{"formula": "AuNiF6", "sg": "P-3", "xc": "HSE06", "D(E) averaged from about 0.4 eV below to about 0.4 eV above EF [states/eV per atom]": 0.142, "electron spin polarization in an energy window around EF [%]": -99.83, "largest local spin magnetic moment μ_spin [Bohr magnetons]": 1.735}
{"formula": "Ta4V6GaSi", "sg": "P-3m1", "xc": "LDA", "D(E) averaged from about 0.4 eV below to about 0.4 eV above EF [states/eV per atom]": 1.056}
{"formula": "TiWS₂Se₂", "sg": "P-3m1, No. 164", "case": "(0001) biaxial strain, ε = +1%", "xc": "optB88-vdW", "D(E) averaged from about 0.4 eV below to about 0.4 eV above EF [states/eV per atom]": 0.303}
{"formula": "FeGa", "sg": "Pm-3m, No. 221", "xc": "PBEsol", "D(E) averaged from about 0.4 eV below to about 0.4 eV above EF [states/eV per atom]": 1.105, "electron spin polarization in an energy window around EF [%]": -60.75, "largest local spin magnetic moment μ_spin [Bohr magnetons]": 0.731}
{"formula": "Pd₆AuCu₂Sn₃", "sg": "Pmmm, No. 47", "case": "(010) biaxial strain, ε = -0.75%", "xc": "optB88-vdW", "D(E) averaged from about 0.4 eV below to about 0.4 eV above EF [states/eV per atom]": 0.453}
{"formula": "Pb2Sn3HgTe6", "sg": "C2/m", "case": "-1.6% uniaxial strain along [010]", "xc": "r2SCAN", "D(E) averaged from about 0.4 eV below to about 0.4 eV above EF [states/eV per atom]": 0.287, "σ (uniaxial, tension positive) [GPa]": -0.771}
{"formula": "Au₄Ag₃CdIn", "sg": "P1, No. 1", "xc": "r2SCAN", "D(E) averaged from about 0.4 eV below to about 0.4 eV above EF [states/eV per atom]": 0.275}
{"formula": "Cr₂NiAg", "sg": "P4/mmm, No. 123", "case": "with the lattice vectors of Cr₂NiCu", "xc": "LDA", "D(E) averaged from about 0.4 eV below to about 0.4 eV above EF [states/eV per atom]": 1.088, "largest local spin magnetic moment μ_spin [Bohr magnetons]": 0.601, "magneto-crystalline anisotropy energy per atom (positive values indicate an easy axis) [meV atom⁻¹]": 0.004, "magnetocrystalline anisotropy constant K (K > 0 for an easy axis) [MJ/m³]": 0.053, "orbital magnetic moment of the most magnetic element [Bohr magnetons]": 0.000}
{"formula": "Sc₄MnRu", "sg": "Pmmn, No. 59", "case": "with the lattice vectors of Ti₄MnRu", "xc": "PBEsol", "D(E) averaged from about 0.4 eV below to about 0.4 eV above EF [states/eV per atom]": 1.100, "electron spin polarization in an energy window around EF [%]": -7.08, "largest local spin magnetic moment μ_spin [Bohr magnetons]": 0.238}
{"formula": "FePd₂Zn", "sg": "I4/mmm, No. 139", "case": "uudd state", "xc": "r2SCAN", "D(E) averaged from about 0.4 eV below to about 0.4 eV above EF [states/eV per atom]": 0.536, "largest local spin magnetic moment μ_spin [Bohr magnetons]": 3.375}
{"formula": "Sb₂AsTe", "sg": "C2/m, No. 12", "xc": "PBEsol+SOC", "D(E) averaged from about 0.4 eV below to about 0.4 eV above EF [states/eV per atom]": 0.551}
{"formula": "MnAu9Ni2", "sg": "P4/mmm", "xc": "PBEsol", "D(E) averaged from about 0.4 eV below to about 0.4 eV above EF [states/eV per atom]": 0.805, "electron spin polarization in an energy window around EF [%]": 5.57, "largest local spin magnetic moment μ_spin [Bohr magnetons]": 4.025}
{"formula": "Ba2CoPO6", "sg": "Fm-3m", "case": "no spin", "xc": "r2SCAN", "D(E) averaged from about 0.4 eV below to about 0.4 eV above EF [states/eV per atom]": 0.658}
{"formula": "URh₂Si₂", "sg": "Fmmm, No. 69", "xc": "LDA", "D(E) averaged from about 0.4 eV below to about 0.4 eV above EF [states/eV per atom]": 1.569, "largest local spin magnetic moment μ_spin [Bohr magnetons]": 1.563, "expt.": "URh2Si2 (ThCr2Si2 type, I4/mmm): ordered moment = 2 μB (for U)"}
{"formula": "Cr₃PtAu₄", "sg": "P2/m, No. 10", "xc": "HSE06", "D(E) averaged from about 0.4 eV below to about 0.4 eV above EF [states/eV per atom]": 0.321, "largest local spin magnetic moment μ_spin [Bohr magnetons]": 3.940}
{"formula": "Ca3Ag2Sn2As4", "sg": "P-3m1", "case": "on the lattice of Ca3Ag2Sn2P4", "xc": "TM", "D(E) averaged from about 0.4 eV below to about 0.4 eV above EF [states/eV per atom]": 0.171}
{"formula": "NbFePd₄", "sg": "Cmmm, No. 65", "xc": "HSE06", "D(E) averaged from about 0.4 eV below to about 0.4 eV above EF [states/eV per atom]": 0.455, "largest local spin magnetic moment μ_spin [Bohr magnetons]": 3.325}
{"formula": "Mn₃Pt₅", "sg": "P2/m, No. 10", "case": "(001) biaxial strain, ε = -0.5%", "xc": "HSE06", "D(E) averaged from about 0.4 eV below to about 0.4 eV above EF [states/eV per atom]": 0.360, "largest local spin magnetic moment μ_spin [Bohr magnetons]": 4.290}
{"formula": "CuAu-I-type PtMn", "case": "(100) biaxial strain, ε = +3%", "xc": "MS-PBEl", "remark": "doubtful: the run may have ended in a false, metastable or unconverged electronic or spin state", "D(E) averaged from about 0.4 eV below to about 0.4 eV above EF [states/eV per atom]": 0.434}
{"formula": "Hf₄SnS₈Te₂", "sg": "P3m1, No. 156", "xc": "HSE06", "D(E) averaged from about 0.4 eV below to about 0.4 eV above EF [states/eV per atom]": 0.227}
{"formula": "Nb2WMoSe8", "sg": "Pmm2", "case": "+0.75% uniaxial strain along [100]", "xc": "GFN1-xTB (tight binding)", "remark": "doubtful: it relaxed to a cell whose proportions differ from the given one's by over 8%", "D(E) averaged from about 0.4 eV below to about 0.4 eV above EF [states/eV per atom]": 0.571, "strain energy Es [meV atom⁻¹]": 0.401, "σ (uniaxial, tension positive) [GPa]": 0.784}
{"formula": "RuNi₂Pt₂Pd", "sg": "P4/mmm, No. 123", "xc": "r2SCAN", "remark": "doubtful", "D(E) averaged from about 0.4 eV below to about 0.4 eV above EF [states/eV per atom]": 1.205, "largest local spin magnetic moment μ_spin [Bohr magnetons]": 0.904, "energy per atom referenced to the I-4m2 atomic arrangement [meV atom⁻¹]": -0.330}
{"formula": "HfTi₂PdNi₃P₄", "sg": "Pm, No. 6", "case": "(001) biaxial strain, ε = +2%", "xc": "MGGAC", "D(E) averaged from about 0.4 eV below to about 0.4 eV above EF [states/eV per atom]": 0.343}
{"formula": "Sr₄Ga₂C", "sg": "I4₁/amd, No. 141", "xc": "r2SCAN", "D(E) averaged from about 0.4 eV below to about 0.4 eV above EF [states/eV per atom]": 0.876}